{"compound": "aqueous [Zr(H3SiO4)2(H2O)6]²⁺", "system": "dodecahedral, singlet, ligand bound by 2 O, protonated at O ×6; ligand, in any protonation state: silicate", "method": "ωB97M-V/SMD//B3LYP-D4 with no outer waters", "partial charge on Zr from IAO population analysis [e]": 1.78, "average IAO charge per H3SiO4 ligand [e]": -0.43, "IAO charge per coordinated H2O (avg.) [e]": 0.18, "IAO charge on the most positive H [e]": 0.443}